DFT results

crystal  space group  theory  result
Sb2Si3O9  P63/m  r²SCAN+rVV10  energy of exfoliation 45.8 meV/Å^2; E<sub>exf</sub> 134 meV atom⁻¹; exfoliation energy of the unrelaxed monolayer 57.9 meV/Å^2; single-layer ionization energy (IE) 6.66 eV
triclinic GaAuI<sub>2</sub>Br<sub>2</sub>  P1  r²SCAN+rVV10  energy of exfoliation 10.6 meV/Å^2; E<sub>exf</sub> 69 meV atom⁻¹; vacuum level difference between the two sides of the monolayer 0.04 eV
FeTa2S5  Cmcm  r²SCAN+rVV10  energy of exfoliation 19.3 meV/Å^2; E<sub>exf</sub> 62 meV atom⁻¹; single-layer ionization energy (IE) 5.60 eV
monoclinic Nb<sub>8</sub>PtSe<sub>20</sub>  C2/m  r²SCAN+rVV10  energy of exfoliation 21.9 meV/Å^2; E<sub>exf</sub> 64 meV atom⁻¹; density of states D(E<sub>F</sub>) of the free-standing layer 0.21 per eV per atom; work function W of the 2D sheet 5.13 eV; vertical distance between the top and bottom atoms of a layer 7.77 Å